DFT results

AM05 predicts that Mg6S5Se (P3m1) has a hole effective mass (harmonic mean over directions) of 0.730 m_0.
GLLB-SC predicts that Cd3Zn3STe5 (Cm) (biaxially strained by -1.5% in the (001) plane, cell otherwise fixed) has a hole effective mass (harmonic mean over directions) of 0.263 m_0.